{"formula": "Si", "sg": "Fd-3m", "case": "under a constant hydrostatic pressure of 8 GPa, in tension along [100], other stresses relaxed, stress and strain counted from the hydrostatic state", "xc": "DFT-PBEsol", "remark": "past the first instability in r2SCAN", "true tensile stress (at 21% tensile strain) [GPa]": 27.0, "true tensile stress (at 22.5% tensile strain) [GPa]": 26.7, "true tensile stress (at 25% tensile strain) [GPa]": 24.4}